DFT-r2SCAN run on KHAs2O6 (No. 14) finished: energy above hull = 0.0 meV/atom, cohesive energy = 4.06 eV/atom, density = 3.53 g/cm³
r2SCAN+rVV10 run on Rb4TlLa3S8 (No. 166) finished: energy above hull = 54 meV/atom, cohesive energy = 4.47 eV/atom, density = 4.29 g/cm³, formation energy with spin-orbit coupling = -1.784 eV/atom